{"formula": "gaseous Cu(CO)", "case": "name: carbonylcopper", "xc": "ωB97M-V//ωB97X-D3(BJ)", "Cu 4s character of the orbital vacated on vertical ionization [%]": 62, "C 2p character of the orbital vacated on vertical ionization [%]": 10, "C 2s character of the orbital vacated on vertical ionization [%]": 8, "O 2p character of the orbital vacated on vertical ionization [%]": 5, "hole-orbital weight outside the occupied free-atom shells (vertical ionization) [%]": 13, "root-mean-square radius of the orbital emptied on vertical ionisation [angstrom]": 1.9}